DFT results

1. PtCu3 in Pm-3m, neutral O interstitial, 32-atom cell, Cu-rich: optB88-vdW (remark: doubtful: it includes the strain energy of another functional's geometry) formation energy 0.1 eV
2. tolbachite (CuCl2), 2D sheet, 2 layers: rev-vdW-DF2 avg. NN distance rNN 2.286 Å, out-of-plane distance between the outermost atoms 8.473 Å, avg. interlayer spacing 5.722 Å
3. Zn2HgCdMg2Te6 in C2, no. 5: DFT (r2SCAN) reciprocal of the direction-averaged inverse hole effective mass 0.287 mₑ, enthalpy of mixing ΔH_mix from the Imm2 end members MgHgZnTe3 and MgCdZnTe3 0.356 meV per atom
4. BaFeRhAs2 in I-4m2, (100) surface, 6.0 Å film: hybrid DFT (HSE06) magnetic moment per atom 0.5 Bohr magnetons per atom
5. Ge2Si5C5Sn2 in R3m: DFT (r2SCAN) average DOS within approximately ±0.4 eV of the Fermi level 0.122 states/eV per atom
6. GaNi3Pt4 (100) surface in I4/mmm, no. 139, 7.7 Å film: hybrid DFT (HSE06) (remark: doubtful: the cells may be in different spin or electronic states, so their differences needn't come from the stated change) average DOS within approximately ±0.2 eV of the Fermi level 0.259 states/eV per atom, spin polarisation of the electronic states near the Fermi level -33.88 %, max. atomic spin moment ms 1.306 μB
7. CdZn2Te3 in Cmc21, no. 36: DFT (LDA) calculated max. energy gap near EF 0.910 eV, calculated electronic gap between occupied and empty levels 0.910 eV
8. CaBe2Ge2-type Co2ThP2: DFT (LDA) average DOS within approximately ±0.2 eV of the Fermi level 0.383 states/eV per atom, spin polarisation of the electronic states near the Fermi level 7.93 %, max. atomic spin moment ms 0.598 μB